formula & symmetry & theory & result \\
\hline
NaCo3(HAsO4)2(AsO4) & C2/c & r2SCAN+U & arsenic 4p occupation number per atom 1.2; mean energy of the filled arsenic 4p states measured from the valence band edge -5.67 eV; oxygen 2p occupation number per atom 5.1; mean energy of the filled oxygen 2p states measured from the valence band edge -3.51 eV \\
Ni(NH3)4(SCN)2 & C2/m & r2SCAN+rVV10 & hydrogen 1s occupation number per atom 0.5; mean energy of the filled hydrogen 1s states measured from the valence band edge -7.43 eV; sulfur 3p occupation number per atom 4.4; mean energy of the filled sulfur 3p states measured from the valence band edge -2.53 eV \\
Y$_{3}$InAl & Cmcm, no. 63 & DFT (r2SCAN) & yttrium 4d occupation number per atom 2.1; centroid of the occupied Y 4d PDOS (E$_{F}$ = 0) -1.45 eV; indium 5s occupation number per atom 1.1; centroid of the occupied In 5s PDOS (E$_{F}$ = 0) -5.88 eV; indium 5p occupation number per atom 2.3; centroid of the occupied In 5p PDOS (E$_{F}$ = 0) -2.14 eV \\
LaAl$_{3}$Br$_{12}$ & P3$_{1}$21, no. 152 & r2SCAN+rVV10 & lanthanum 5d occupation number per atom 1.6; lanthanum 4f occupation number per atom 0.2; mean energy of the filled lanthanum 4f states measured from the valence band edge -1.61 eV; aluminum 3p occupation number per atom 1.5; bromine 4p occupation number per atom 5.3; mean energy of the filled bromine 4p states measured from the valence band edge -1.70 eV \\
Nb4VNi4P4 & I4/m & DFT (r2SCAN) & niobium 4d occupation number per atom 4.5; centroid of the occupied Nb 4d PDOS (E$_{F}$ = 0) -3.19 eV; vanadium 3d occupation number per atom 3.9; centroid of the occupied V 3d PDOS (E$_{F}$ = 0) -1.98 eV; nickel 3d occupation number per atom 8.8; centroid of the occupied Ni 3d PDOS (E$_{F}$ = 0) -2.39 eV \\
Ba$_{6}$Te$_{3}$SI$_{2}$ & C2/m, no. 12 & r2SCAN+rVV10 & sulfur 3p occupation number per atom 5.4; centroid of the occupied S 3p PDOS (E$_{F}$ = 0) -3.87 eV; iodine 5p occupation number per atom 5.7; centroid of the occupied I 5p PDOS (E$_{F}$ = 0) -5.65 eV \\
Zr4FeZn & P4/mcc & DFT (r2SCAN) & zirconium 4d occupation number per atom 3.2; centroid of the occupied Zr 4d PDOS (E$_{F}$ = 0) -1.35 eV; iron 3d occupation number per atom 6.8; centroid of the occupied Fe 3d PDOS (E$_{F}$ = 0) -2.39 eV; zinc 3d occupation number per atom 9.9; centroid of the occupied Zn 3d PDOS (E$_{F}$ = 0) -7.23 eV \\
CsOsC$_{3}$O$_{3}$Cl$_{3}$ & P2$_{1}$/c, no. 14 & DFT (r2SCAN) & cesium 5p occupation number per atom 6.0; mean energy of the filled cesium 5p states measured from the valence band edge -6.09 eV; osmium 5d occupation number per atom 6.5; mean energy of the filled osmium 5d states measured from the valence band edge -2.80 eV; carbon 2p occupation number per atom 2.1; mean energy of the filled carbon 2p states measured from the valence band edge -5.83 eV \\
C$_{17}$H$_{12}$O$_{5}$ & P2$_{1}$, no. 4 & r2SCAN+rVV10 & carbon 2p occupation number per atom 2.6; mean energy of the filled carbon 2p states measured from the valence band edge -5.59 eV; hydrogen 1s occupation number per atom 0.7; mean energy of the filled hydrogen 1s states measured from the valence band edge -6.09 eV; oxygen 2p occupation number per atom 4.2; mean energy of the filled oxygen 2p states measured from the valence band edge -4.88 eV \\
Ca$_{4}$PNSe & Cmcm, no. 63 & DFT (r2SCAN) & phosphorus 3p occupation number per atom 5.0; mean energy of the filled phosphorus 3p states measured from the valence band edge -1.41 eV; nitrogen 2p occupation number per atom 4.9; mean energy of the filled nitrogen 2p states measured from the valence band edge -1.48 eV; selenium 4p occupation number per atom 5.4; mean energy of the filled selenium 4p states measured from the valence band edge -3.36 eV \\
La$_{3}$Ru$_{2}$B$_{2}$N$_{3}$ & I4/mmm, no. 139 & DFT (r2SCAN) & lanthanum 5d occupation number per atom 1.5; centroid of the occupied La 5d PDOS (E$_{F}$ = 0) -2.87 eV; lanthanum 4f occupation number per atom 0.2; centroid of the occupied La 4f PDOS (E$_{F}$ = 0) -2.27 eV; ruthenium 4d occupation number per atom 7.2; centroid of the occupied Ru 4d PDOS (E$_{F}$ = 0) -2.53 eV \\
BaInIO$_{6}$ & P312, no. 149 & DFT (r2SCAN) & barium 5p occupation number per atom 5.9; mean energy of the filled barium 5p states measured from the valence band edge -9.98 eV; indium 5s occupation number per atom 0.5; mean energy of the filled indium 5s states measured from the valence band edge -4.77 eV; indium 5p occupation number per atom 0.7; mean energy of the filled indium 5p states measured from the valence band edge -3.21 eV \\
SiO2 & Pmmn & DFT (r2SCAN) & silicon 3p occupation number per atom 0.9; mean energy of the filled silicon 3p states measured from the valence band edge -4.78 eV; oxygen 2p occupation number per atom 5.2; mean energy of the filled oxygen 2p states measured from the valence band edge -2.89 eV \\
LiP$_{4}$N$_{7}$ & Pmn2$_{1}$, no. 31 & DFT (r2SCAN) & phosphorus 3p occupation number per atom 1.5; mean energy of the filled phosphorus 3p states measured from the valence band edge -7.00 eV; nitrogen 2p occupation number per atom 4.3; mean energy of the filled nitrogen 2p states measured from the valence band edge -3.74 eV \\
K$_{2}$AuBi & Cmcm, no. 63 & r2SCAN+rVV10 & potassium 3p occupation number per atom 6.0; mean energy of the filled potassium 3p states measured from the valence band edge -14.82 eV; gold 5d occupation number per atom 9.8; mean energy of the filled gold 5d states measured from the valence band edge -3.60 eV; bismuth 6s occupation number per atom 1.8; mean energy of the filled bismuth 6s states measured from the valence band edge -10.21 eV \\
RaCaCl$_{4}$ & P2/c, no. 13 & r2SCAN+rVV10 & chlorine 3p occupation number per atom 5.8; mean energy of the filled chlorine 3p states measured from the valence band edge -1.06 eV \\
AgAuF4 & I4/mcm & DFT (r2SCAN) & silver 4d occupation number per atom 9.9; mean energy of the filled silver 4d states measured from the valence band edge -0.68 eV; gold 5d occupation number per atom 8.7; mean energy of the filled gold 5d states measured from the valence band edge -3.84 eV; fluorine 2p occupation number per atom 5.6; mean energy of the filled fluorine 2p states measured from the valence band edge -4.30 eV \\
tetragonal Ni1 O6 Ru1 Sr2 & P4/mnc & r2SCAN+U & nickel 3d occupation number per atom 8.1; centroid of the occupied Ni 3d PDOS (E$_{F}$ = 0) -3.19 eV; ruthenium 4d occupation number per atom 5.4; centroid of the occupied Ru 4d PDOS (E$_{F}$ = 0) -4.94 eV; oxygen 2p occupation number per atom 5.0; centroid of the occupied O 2p PDOS (E$_{F}$ = 0) -2.86 eV \\
HfTi$_{2}$Rh$_{3}$ & P4/mmm, no. 123 & DFT (r2SCAN) & hafnium 5d occupation number per atom 2.9; centroid of the occupied Hf 5d PDOS (E$_{F}$ = 0) -2.61 eV; titanium 3d occupation number per atom 2.7; centroid of the occupied Ti 3d PDOS (E$_{F}$ = 0) -2.98 eV; rhodium 4d occupation number per atom 8.3; centroid of the occupied Rh 4d PDOS (E$_{F}$ = 0) -3.52 eV \\
CdH$_{2}$I$_{2}$ & I4/mcm, no. 140 & r2SCAN+rVV10 & cadmium 4d occupation number per atom 10; mean energy of the filled cadmium 4d states measured from the valence band edge -7.63 eV; hydrogen 1s occupation number per atom 1.0; mean energy of the filled hydrogen 1s states measured from the valence band edge -4.29 eV; iodine 5p occupation number per atom 5.5; mean energy of the filled iodine 5p states measured from the valence band edge -1.22 eV \\
La$_{2}$RhPd$_{4}$Sb$_{3}$ & P$\bar{4}$m2, no. 115 & DFT (r2SCAN) & lanthanum 5d occupation number per atom 2.1; centroid of the occupied La 5d PDOS (E$_{F}$ = 0) -2.47 eV; lanthanum 4f occupation number per atom 0.2; centroid of the occupied La 4f PDOS (E$_{F}$ = 0) -1.74 eV; rhodium 4d occupation number per atom 8.5; centroid of the occupied Rh 4d PDOS (E$_{F}$ = 0) -1.60 eV \\
PdGeSb & P2$_{1}$/c, no. 14 & DFT (r2SCAN) & palladium 4d occupation number per atom 9.2; centroid of the occupied Pd 4d PDOS (E$_{F}$ = 0) -4.07 eV; germanium 4s occupation number per atom 1.6; centroid of the occupied Ge 4s PDOS (E$_{F}$ = 0) -8.37 eV; germanium 4p occupation number per atom 2.6; centroid of the occupied Ge 4p PDOS (E$_{F}$ = 0) -3.29 eV \\
ScMgRhIr & F$\bar{4}$3m, no. 216 & DFT (r2SCAN) & scandium 3d occupation number per atom 1.9; centroid of the occupied Sc 3d PDOS (E$_{F}$ = 0) -2.48 eV; rhodium 4d occupation number per atom 8.6; centroid of the occupied Rh 4d PDOS (E$_{F}$ = 0) -2.20 eV; iridium 5d occupation number per atom 8.4; centroid of the occupied Ir 5d PDOS (E$_{F}$ = 0) -2.30 eV \\
Y$_{2}$OSe$_{2}$ & Ibam, no. 72 & DFT (r2SCAN) & yttrium 4d occupation number per atom 1.4; mean energy of the filled yttrium 4d states measured from the valence band edge -3.08 eV; oxygen 2p occupation number per atom 4.9; mean energy of the filled oxygen 2p states measured from the valence band edge -3.93 eV; selenium 4p occupation number per atom 4.7; mean energy of the filled selenium 4p states measured from the valence band edge -2.16 eV \\